Calculated properties

DFT-r2SCAN gives PtNi7Ge5Si3 (Pm) a density of states within about 0.4 eV of the Fermi level of 0.289 states/eV per atom. vdW-DF2 predicts that a neutral B interstitial in SrGa6 (P4/mmm) (28-atom cell) has a density of states within about 0.4 eV of the Fermi level of 0.336 states/eV per atom. DFT-HSE06 predicts that the neutral point defect V_Nb (next to 1 C and 5 N) in Nb3CN2 (Cmc21) (24-atom cell) has a density of states within about 0.4 eV of the Fermi level of 0.254 states/eV per atom. DFT-PBEsol predicts that the point defect C_N (site 1 of 2) in ScZr5N6 (scandium zirconium nitride) (C2/m) (1 in 18) has a density of states within about 0.4 eV of the Fermi level of 0.289 states/eV per atom. DFT-PBEsol gives the neutral point defect N_i in Rh2CuGe (rhodium copper germanide) (Fm-3m) (32-atom cell) a density of states within about 0.4 eV of the Fermi level of 0.418 states/eV per atom. DFT-HSE06 gives the point defect Mo_Cr in NbCrPt6 intermetallic (P4/mmm) (1 in 4) a density of states within about 0.4 eV of the Fermi level of 0.360 states/eV per atom, a spin polarisation near the Fermi level of 41.30 %, a net spin moment of the cell of 13.37 μB and a largest spin moment on one atom of 3.771 μB. HSEsol gives Hf2Zr6AsP7 (P4/mmm) (far pair) a density of states within about 0.4 eV of the Fermi level of 0.368 states/eV per atom. DFT-r2SCAN predicts that the neutral point defect V_S (next to 1 Cu and 3 Mn) in CuMn5S8 (copper manganese sulfide) (F-43m) (28-atom cell) has a density of states within about 0.4 eV of the Fermi level of 0.502 states/eV per atom, a spin polarisation near the Fermi level of 32.57 %, a net spin moment of the cell of 20.35 μB and a largest spin moment on one atom of 3.674 μB. r2SCAN+SOC gives La4YSe5 (lanthanum yttrium selenide) (I4/mmm) a density of states within about 0.4 eV of the Fermi level of 0.566 states/eV per atom. rVV10 gives Hf2ZrVSe8 (hafnium zirconium vanadium selenide) (P2/m) a density of states within about 0.4 eV of the Fermi level of 0.359 states/eV per atom, a spin polarisation near the Fermi level of 62.85 % and a largest spin moment on one atom of 1.339 μB. DFT-HSE06 predicts that the neutral point defect N_C (site 2 of 2) in Ta4WC2N3 (Cm) (30-atom cell) has a density of states within about 0.4 eV of the Fermi level of 0.238 states/eV per atom. DFT (LDA) predicts that Ni2B (nickel boride) (I4/mcm) has a density of states within about 0.4 eV of the Fermi level of 0.630 states/eV per atom. HISS gives the point defect In_Si in Fe2GaSi (iron gallium silicide) (P4/mmm) (1 in 8) a density of states within about 0.4 eV of the Fermi level of 0.220 states/eV per atom, a spin polarisation near the Fermi level of -31.30 % and a largest spin moment on one atom of 2.395 μB. optB86b-vdW gives MgTiPd2 intermetallic (Cmmm) a density of states within about 0.4 eV of the Fermi level of 0.773 states/eV per atom. DFT-HSE06 predicts that tetragonal GeP (I4mm) has a density of states within about 0.4 eV of the Fermi level of 0.215 states/eV per atom. optB86b-vdW predicts that Ag2GaGeTe4 (I-4) has a density of states within about 0.4 eV of the Fermi level of 0.317 states/eV per atom.